Q: What does PBEsol on HSE06 geometries give for Sc on Hf's site next to Ta on Hf's site in monoclinic HfO2 [P21/c] (charge -1, spin 1/2, about C1 symmetry)?
A: The net spin on all the Hf atoms is 0.16 electrons, the net spin on all the O atoms is 0.29 electrons, the net spin on all the Sc atoms is 0.01 electrons and the net spin on all the Ta atoms is 0.55 electrons.